Computed values

Hf6Bi2P (P-62m) by revTPSS => formation energy per atom -0.50 eV/atom
monoclinic ZrPt2S4Te2 (C2/m, No. 12) by DFT (r2SCAN) => formation energy per atom -0.66 eV/atom
hexagonal Ca4PdCuZn2 (P-6m2, No. 187) by BEEF-vdW => formation energy per atom -0.31 eV/atom
hexagonal Mg4ScAlO7 (P63/mmc, No. 194) by DFT-PBEsol => formation energy per atom -2.98 eV/atom
orthorhombic Au2CdSiSe4 (Pmn21, No. 31) by DFT (r2SCAN) => formation energy per atom -0.33 eV/atom
tetragonal Rh4Ir2In2BC (I4/mmm, No. 139) by hybrid DFT (HSE06) (remark: doubtful: it includes the strain energy of another functional's geometry) => formation energy per atom -0.35 eV/atom
tetragonal Ag4La3SbO4S4 (I4mm, No. 107) by hybrid DFT (HSE06) (remark: doubtful: it includes the strain energy of another functional's geometry) => formation energy per atom -1.78 eV/atom
trigonal Ag7Ni2Sn3 (P3m1, No. 156) by DFT-PBEsol => formation energy per atom 0.17 eV/atom
orthorhombic W2MoGe6 (C222, No. 21) by WC (remark: doubtful: it includes the strain energy of another functional's geometry) => formation energy per atom -0.02 eV/atom
ZrNbF6 (Fm-3m) by DFT (LDA) (remark: doubtful: it includes the strain energy of another functional's geometry) => formation energy per atom -3.18 eV/atom
Ta2AuNiCu2In2 (P-4m2) by r2SCAN+rVV10 => formation energy per atom 0.07 eV/atom
NbW4Cr5 (P4/mmm) by hybrid DFT (HSE06) (remark: doubtful: the cells may be in different spin or electronic states, so their differences needn't come from the stated change) => formation energy per atom 0.47 eV/atom
V2Rh3 (Immm) by DFT-PBEsol => formation energy per atom -0.35 eV/atom
tetragonal Ba2ScN4 (I4/mmm, No. 139) by BLYP (remark: doubtful: it includes the strain energy of another functional's geometry) => formation energy per atom -0.39 eV/atom
Ge6Se5Te (C2/m) by DFT (r2SCAN) => formation energy per atom -0.11 eV/atom
rhombohedral MgCd3S2Se2 (R-3m, No. 166) by r2SCAN+rVV10 (remark: doubtful: it includes the strain energy of another functional's geometry) => formation energy per atom -0.94 eV/atom
tetragonal Ta2FeCu (P4/mmm, No. 123) by DFT (r2SCAN) => formation energy per atom 0.08 eV/atom
monoclinic VSn2S4Se2 (Cm, No. 8), FM ordering by GAM (remark: doubtful: it includes the strain energy of another functional's geometry) => formation energy per atom -0.20 eV/atom
Pb3Hg2S5 (C2/m) by N12 (remark: doubtful: it includes the strain energy of another functional's geometry) => formation energy per atom -0.22 eV/atom
hexagonal NbAuIn (P63/mmc, No. 194) by AM05 => formation energy per atom -0.03 eV/atom
KSbF6 (Fm-3m) by DFT-PBEsol => formation energy per atom -2.59 eV/atom
K2ZnSnSe4 (I-42m) by SevenNet-0 (machine-learned potential) => formation energy per atom -0.86 eV/atom
tetragonal Gd2CoAl4Pb2 (I4/mmm, No. 139) by MACE-MPA-0 (machine-learned potential) => formation energy per atom -0.42 eV/atom
cubic TaCu (Pm-3m, No. 221) by PET-OMat-S (machine-learned potential) => formation energy per atom 0.19 eV/atom